{"formula": "Si0.5Ge0.5(100)-p(2×2) buckled dimers + 9.8 H/nm² (adsorbed on the bare surface)", "case": "1.23 nm^2 surface supercell", "xc": "r²SCAN+rVV10", "remark": "a rebuilt layer, which a real surface needn't reach; from a provisional projection; one random arrangement of the alloy", "mean ICOHP for H-Si pairs where the added H binds to 1 Si [eV]": -6.07, "mean BO(H–Si) by ICOBI, added H bonded to 1 Si": 0.94}